DFT results

Crystal; Symmetry; Functional; E_f [eV per atom]
Fe2CoNiB4; Pm; MACE-MPA-0 (machine-learned potential); -0.32